{"compound": "monoclinic ordered Cd₀.₇₅Hg₀.₂₅Se", "space_group": "Pm", "method": "BEEF-vdW", "theoretical widest band gap in the vicinity of the Fermi level [eV]": 0.239, "theoretical electronic gap between occupied and empty levels [eV]": 0.239}
{"compound": "SrPdAgSi2", "space_group": "I-4m2", "system": "(100) surface, 8.7 Å film", "method": "LDA", "E_vac − E_F [eV]": 4.02}
{"compound": "LaZn₂GaAl", "system": "(100)-oriented film, film thickness ca. 10 Å, Miller indices {100} in the underlying tetragonal lattice, Sn substitution at the outermost Al positions", "method": "HSE", "theoretical band gap [eV]": 0.00}
{"compound": "Cu2CdSnTe4", "space_group": "I-42m", "system": "Al substituting for Cd, 1 in 4", "method": "r²SCAN", "energy of substitution [eV]": 0.32}
{"compound": "tetragonal CsHBr₂", "space_group": "I4/mcm", "method": "r²SCAN", "G_Hill [GPa]": 4.92, "isotropic Young's modulus in the Voigt–Reuss–Hill (VRH) scheme [GPa]": 12.85, "elastic modulus C11 [GPa]": 17.73, "elastic modulus C12 [GPa]": 10.17, "elastic modulus C13 [GPa]": 7.80, "elastic modulus C33 [GPa]": 14.31}
{"compound": "U2Fe2Sn", "space_group": "P4/mbm", "system": "(100) surface, 3.6 Å film", "method": "LDA", "E_vac − E_F [eV]": 3.34}
{"compound": "trigonal Pt₂PdSn₆", "space_group": "P3̄m1", "system": "(101̄0) face, film thickness 15.7 Å", "method": "PET-OMat-S (machine-learned potential)", "surface energy per unit area [J m-2]": 0.59}
{"compound": "Sr2SnO4", "space_group": "Cmce", "method": "rigid-ion Morse (force field)", "remark": "doubtful", "atomic volume [Å³ per atom]": 15.0}
{"compound": "hexagonal Y₃CuAl₅", "space_group": "P6̄2m", "method": "r2SCAN+D3(BJ)-ATM", "N(E) within ~0.2 eV of E_F [states/eV per atom]": 0.382}
{"compound": "TaWO4", "space_group": "Cm", "system": "neutral W-on-Ta antisite, 36-atom cell, from the pure elements", "method": "HSE06+D3(BJ)", "remark": "doubtful: it includes the strain energy of another functional's geometry", "defect formation energy [eV]": 1.19}
{"compound": "monoclinic Cs₄CrSeS₃", "space_group": "Cm", "method": "r²SCAN", "formation energy [eV/atom]": -1.22}
{"compound": "monoclinic Y₆Zn₅Sn", "space_group": "C2/m", "method": "r²SCAN", "N(E) within ~0.4 eV of E_F [states/eV per atom]": 0.658}
{"compound": "CaPt3Si", "space_group": "I4mm", "system": "(100) surface, 8.0 Å film", "method": "N12", "remark": "doubtful: it includes the strain energy of another functional's geometry", "surface energy per unit area [J m-2]": 1.41}
{"compound": "triclinic ordered RbPt₂Se₁.₅S₁.₅", "space_group": "P1", "method": "GGA-PBEsol", "m_e* [m_0]": 0.40}
{"compound": "tetragonal CeNiSb₂", "space_group": "P4/nmm", "method": "r²SCAN", "unit-cell edge length a [Å]": 4.372, "unit-cell parameter c [Å]": 9.579}
{"compound": "tetragonal Fe₅Co", "space_group": "P4/mmm", "system": "neutral V_Fe center (site 1 of 3), 24-atom host supercell", "method": "GGA-PBEsol", "N(E) within ~0.4 eV of E_F [states/eV per atom]": 0.892, "spin polarisation in the vicinity of the Fermi level [%]": -5.13, "total magnetic moment per cell [μB]": 52.48, "largest single-site spin moment (m_max) [μB]": 2.603}
{"compound": "trigonal Sc₃AsS₂", "space_group": "P3̄m1", "system": "(101̄0) face, film thickness 12.9 Å", "method": "r2SCAN+SOC", "surface energy per unit area [J m-2]": 1.28}
{"compound": "rhombohedral ZnBi₂MnO₆", "space_group": "R3", "method": "PBEsol+U", "largest single-site spin moment (m_max) [μB]": 3.014}
{"compound": "laitakarite (Bi₄Se₃)", "space_group": "R3̄m", "system": "Be_Bi center (3-fold site), 1 of 16 replaced", "method": "PET-OMat-S+D3(BJ) (machine-learned potential)", "energy of substitution [eV]": 2.08}
{"compound": "hexagonal Zr₅CoPb₃", "space_group": "P6₃/mcm", "system": "Au_Co center, 1 of 4 replaced", "method": "GGA-PBEsol", "unit-cell edge length a [Å]": 8.703, "unit-cell parameter c [Å]": 5.862, "mean distance between the dopant and its 6 nearest neighbours [Å]": 2.779, "relative change in volume per atom [%]": 1.070}
{"compound": "Pt2AgSe4", "space_group": "I41/amd", "system": "P substituting for Se, 1 in 16", "method": "HISS", "N(E) within ~0.4 eV of E_F [states/eV per atom]": 0.381}
{"compound": "CaLaZnIn", "space_group": "F-43m", "system": "(110) surface, 8.0 Å film", "method": "r2SCAN+SOC", "theoretical band gap [eV]": 0.00}
{"compound": "tetragonal LaSnBi₂", "space_group": "P4/mmm", "system": "neutral Snᵢ center, 32-atom host supercell", "method": "r²SCAN", "N(E) within ~0.4 eV of E_F [states/eV per atom]": 0.495}
{"compound": "rhombohedral BiSbSeTe₂", "space_group": "R3m", "system": "2D sheet, 3 layers thick", "method": "rSCAN", "remark": "doubtful", "CBM depth below vacuum [eV]": 4.98}